Computed values

Formula	Symmetry	Case	Method	Remark	Result
hexagonal gallium mononitride	-	iridium replacing gallium (IrGa), defect charge +2, conc. 1E20 cm-3, w/o free-carrier scattering, directional avg.	HSE06 (partly with r²SCAN force constants) + T-matrix and Boltzmann transport	the same calculation in r2SCAN missed its lab check on dopants that give free carriers; the defect's scattering is probably a little low; from a small supercell, whose images affect the defect strongly	lattice thermal conductivity (T = 300 K, boundary mean free path Λb = 20 nm) 15.3 W/(m·K); lattice thermal conductivity (T = 300 K, boundary mean free path Λb = 100 nm) 29.6 W/(m·K); lattice thermal conductivity (T = 300 K, boundary mean free path Λb = 1000 nm) 47.8 W/(m·K)
zinc-blende aluminium arsenide	-	cobalt replacing aluminum (CoAl), q = -1, 3 unpaired spins, without phonon-carrier scattering	r²SCAN + T-matrix and Boltzmann transport	this method missed its lab check on dopants that give free carriers; the defect's scattering is probably a little low; leaves out scattering by the defect's spin or reorientation	lattice heat conductivity for 1 × 10¹⁷ defects per cubic centimetre at 300 K 100 W/(m·K); kL (300 K, defect conc. 1e18 cm⁻³) 99.6 W/(m·K); phonon thermal conductivity at 300 K and a defect density of 1 × 10¹⁹ cm⁻³ 92.3 W/(m·K); κ_latt(300 K) at a defect concentration of 1×10²⁰ cm⁻³ 60.6 W/(m·K); phonon heat conductivity for 1 × 10²¹ defects per cubic centimeter at 300 K 25.0 W/(m·K)
ZB indium monoarsenide	-	hafnium replacing indium (HfIn), 1×10²⁰ cm⁻³ of defects in the +1 charge state, neglecting phonon-carrier scattering	HSE06 (partly with r²SCAN force constants) + T-matrix and Boltzmann transport	the same calculation in r2SCAN missed its lab check on dopants that give free carriers; the defect's scattering is probably a little low	κ_lat at 300 K with the defect modeled as a pure force-constant perturbation 18.4 W/(m·K)
wurtzite aluminium nitride	P6_3mc	zirconium replacing aluminum (ZrAl), defects of charge +1, no scattering by free electrons or holes, mean over crystal directions	HSE06 (partly with r²SCAN force constants) + T-matrix and Boltzmann transport	the same calculation in r2SCAN missed its lab check on dopants that give free carriers; the defect's scattering is probably a little low	lattice heat conductivity for 1 × 10¹⁷ defects per cubic centimetre at 300 K 339 W/(m·K); kL (300 K, defect conc. 1e18 cm⁻³) 327 W/(m·K); phonon thermal conductivity at 300 K and a defect density of 1 × 10¹⁹ cm⁻³ 265 W/(m·K); κ_latt(300 K) at a defect concentration of 1×10²⁰ cm⁻³ 140 W/(m·K); phonon heat conductivity for 1 × 10²¹ defects per cubic centimeter at 300 K 44.7 W/(m·K)
alpha-aluminum(III) oxide	R-3c	manganese replacing aluminum (MnAl), orientation-averaged, defect charge -1, spin moment 5 μB, neglecting scattering by free electrons and holes	HSE06 (partly with r²SCAN force constants) + T-matrix and Boltzmann transport	the same calculation in r2SCAN missed its lab check on dopants that give free carriers; the defect's scattering is probably a little low; leaves out scattering by the defect's spin or reorientation	lattice heat conductivity for 1 × 10¹⁷ defects per cubic centimetre at 300 K 37.3 W/(m·K); kL (300 K, defect conc. 1e18 cm⁻³) 37.2 W/(m·K); phonon thermal conductivity at 300 K and a defect density of 1 × 10¹⁹ cm⁻³ 36.3 W/(m·K); κ_latt(300 K) at a defect concentration of 1×10²⁰ cm⁻³ 30.8 W/(m·K); phonon heat conductivity for 1 × 10²¹ defects per cubic centimeter at 300 K 18.6 W/(m·K)
3C-carborundum	-	molybdenum replacing silicon (MoSi), 1×10²⁰ cm⁻³ of defects in the +2 charge state, neglecting phonon-carrier scattering	HSE06 (partly with r²SCAN force constants) + T-matrix and Boltzmann transport	the same calculation in r2SCAN missed its lab check on dopants that give free carriers; the defect's scattering is probably a little low; may not be converged in the phonon mesh; from a small supercell, whose images affect the defect strongly	κ_lat at 300 K with the defect modeled as a pure force-constant perturbation 341 W/(m·K)
wurtzite beryllium monoxide	P6_3mc	phosphorus replacing beryllium (PBe), 1×10²⁰ cm⁻³ of defects in the +3 charge state, neglecting phonon-carrier scattering	HSE06 (partly with r²SCAN force constants) + T-matrix and Boltzmann transport	the same calculation in r2SCAN missed its lab check on dopants that give free carriers; the defect's scattering is probably a little low; from a small supercell, whose images affect the defect strongly; the force constants are rough	lattice thermal conductivity perpendicular to the c axis at 300 K 149 W/(m·K); lattice contribution to the thermal conductivity in the c direction at 300 K 149 W/(m·K)
zinc-blende indium monophosphide	F-43m	zirconium replacing indium (ZrIn), defect charge +1, carrier-phonon scattering not included	PBEsol (partly with r²SCAN force constants) + T-matrix and Boltzmann transport	the same calculation in r2SCAN missed its lab check on dopants that give free carriers; the defect's scattering is probably a little low	lattice heat conductivity for 1 × 10¹⁷ defects per cubic centimetre at 300 K 51.0 W/(m·K); kL (300 K, defect conc. 1e18 cm⁻³) 49.8 W/(m·K); phonon thermal conductivity at 300 K and a defect density of 1 × 10¹⁹ cm⁻³ 41.6 W/(m·K); κ_latt(300 K) at a defect concentration of 1×10²⁰ cm⁻³ 22.8 W/(m·K); phonon heat conductivity for 1 × 10²¹ defects per cubic centimeter at 300 K 10.1 W/(m·K)
bixbyite In2O3	Ia-3	Li on In's site, C2-symmetric In site, charge -2, no free-carrier scattering, 1e20 defects/cm³	HSE06 (partly with r²SCAN force constants) + T-matrix and Boltzmann transport	the same calculation in r2SCAN missed its lab check on dopants that give free carriers; the defect's scattering is probably a little low; the change in the bonds probably reaches beyond the atoms calculated; rough, as an atom is too loosely held to be harmonic	lattice thermal conductivity (T = 300 K, boundary mean free path Λb = 20 nm) 3.27 W/(m·K); lattice thermal conductivity (T = 300 K, boundary mean free path Λb = 100 nm) 5.00 W/(m·K); lattice thermal conductivity (T = 300 K, boundary mean free path Λb = 1000 nm) 7.95 W/(m·K)
diamond cubic elemental silicon	Fd-3m	lead substitutional (PbSi), 1 × 10²⁰ neutral defects per cubic centimeter	r²SCAN + T-matrix and Boltzmann transport	this method missed its lab check	lattice thermal conductivity (T = 300 K, boundary mean free path Λb = 20 nm) 13.7 W/(m·K); lattice thermal conductivity (T = 300 K, boundary mean free path Λb = 100 nm) 26.6 W/(m·K); lattice thermal conductivity (T = 300 K, boundary mean free path Λb = 1000 nm) 38.3 W/(m·K)
wurtzite zinc monoxide	-	tin replacing zinc (SnZn), defect charge +2, conc. 1E20 cm-3, w/o free-carrier scattering, directional avg.	r²SCAN + T-matrix and Boltzmann transport	this method missed its lab check on dopants that give free carriers; the change in the bonds probably reaches beyond the atoms calculated	phonon thermal conductivity at 300 K with the defect's mass mismatch but unchanged force constants 40.5 W/(m·K)
alpha-gallium sesquioxide	-	yttrium replacing gallium (YGa), 1 × 10²⁰ neutral defects per cubic centimeter	r²SCAN + T-matrix and Boltzmann transport	this method missed its lab check	lattice thermal conductivity perpendicular to the c axis at 300 K 14.3 W/(m·K); lattice contribution to the thermal conductivity in the c direction at 300 K 14.3 W/(m·K)